PBEsol on r2SCAN+rVV10 geometries run on anatase polymorph of TiO2 with 2 Ga and 1 W incorporated substitutionally at Ti sites for every 8 formula units, lowest-energy ordering found, mechanically free, monoclinic Cm, ideal anatase axes chosen so that a ≤ b (remark: not checked against measurements) finished: mean W Born charge Z* parallel to a = 6.72 e, average Born effective charge of W along the b axis = 6.94 e, mean Born effective charge Z*cc of W = 7.47 e, mean O Born charge Z* parallel to a = -2.88 e, average Born effective charge of O along the b axis = -2.86 e, mean Born effective charge Z*cc of O = -2.57 e